Calculated properties

BaAg2SnS4 (#23) was studied in r2SCAN, where its average longitudinal optical (LO) phonon energy equals 22 meV.